compound & space group & system & lab value & method & calculated bandgap energy [eV] \\
\hline
Y$_4$PdZn$_2$Al & - & film, in (10-10) orientation,, approximately 7 Å thick, {211} in cubic notation, with gallium replacing the outermost aluminum & - & hybrid DFT (HSE06) & 0.00 \\
MgZn$_2$N$_2$(11-20) surface & P-3m1 & 9.9 Å thick layer & - & HISS & 2.12 \\
Sc$_4$Pd$_2$Al(0001) surface & R-3m & 14.7 Å thick layer & - & WC & 0.00 \\
Sc$_6$RuCo(100) surface & I4/mmm & 4.4 Å thick layer & - & DFT-PBEsol & 0.00 \\
Fe$_2$CoNi$_3$(100) surface & Cmmm & 6.9 Å thick layer & - & PBEsol+DMFT & 0.00 \\
Co3PdNi2 & P4/mmm & (110) surface, 5.3 Å film & - & HISS & 0.00 \\
Mg2YAu & Cmcm & (100) surface, 10.9 Å film & - & DFT-PBEsol & 0.00 \\
RuB(100) surface & Immm & 8.7 Å thick layer & - & DFT (r2SCAN) & 0.00 \\
RbNa$_2$AsO$_4$ & I222 & - & - & DD-RSH-CAM & 8.12 \\
Co$_2$MoSi$_3$(11-20) surface & R3m & 5.7 Å thick layer & - & hybrid DFT (HSE06) & 0.28 \\
SrPbSTe & R3m & - & - & WC & 1.67 \\
CaAg2ZnF8 & C2/m & (010) surface, 10.3 Å film & - & vdW-DF3-opt2 & 0.00 \\
Mg$_2$PdIn & P4/mmm & - & - & HSE12s & 0.00 \\
Au$_2$AgZn(110) surface & P4/mmm & 8.3 Å thick layer & - & DFT-PBEsol & 0.00 \\
BaTa$_2$O$_6$(010) surface & C2/m & 7.8 Å thick layer & bulk BaTa2O6 (orthorhombic): band gap 4.1 eV & hybrid DFT (HSE06) & 5.29 \\
BaAl$_2$Te$_4$(101) surface & P4/nbm & 5.2 Å thick layer & - & hybrid DFT (HSE06) & 2.84 \\
RbVBr3 & - & (10-10) film, about 13 Å thick, with Cs for the outermost Rb & - & DFT-PBEsol & 0.22 \\
Tl$_2$HgSe$_2$(010) surface & Pbam & 5.7 Å thick layer & - & HISS & 1.91 \\
Ca5PdAg4 & P4/mmm & (101) surface, 10.6 Å film & - & HISS & 0.00 \\
ZrS$_2$Br$_2$ & P-1 & - & - & HISS & 2.68 \\
La2PdAgGe2 & P-6m2 & (11-20) surface, 8.8 Å film & - & WC & 0.00 \\
ordered CdSi$_{0.5}$Ge$_{0.5}$O$_3$ & R3 & - & - & mTASK & 3.71 \\
ordered In$_{0.5}$Ga$_{0.5}$S(010) surface & P2$_1$/m & 5.5 Å thick layer & - & DFT-PBEsol & 1.42 \\
ordered Mg$_{0.5}$Cd$_{0.5}$Te & R3m & - & - & DFT (LDA) & 1.12 \\
HfAuN(100) surface & Pmmn & 9.2 Å thick layer & - & MVS & 0.00 \\
Sr$_2$HgGe & Fm-3m & - & - & HSEsol+SOC & 0.00 \\
CdMg$_2$O$_3$ & Cmc2$_1$ & - & - & hybrid DFT (HSE06) & 2.74 \\
Cs$_2$HfCl$_4$Br$_2$ & C2/m & - & - & HISS+SOC & 5.52 \\
L21 HfNi$_2$Ga & - & - & - & hybrid DFT (HSE06) & 0.00 \\
AlVNb$_2$O$_8$ & Cm & - & - & evGW0@r2SCAN & 2.22 \\
Ca$_2$YZn$_3$ & - & film, in (110) orientation,, ~8 Å thick, outermost Ca replaced by Sr & - & hybrid DFT (HSE06) & 0.00 \\
ordered Ga$_2$S$_2$Te$_{0.5}$Se$_{0.5}$ & Imm2 & - & - & GW (G0W0@r2SCAN) & 3.65 \\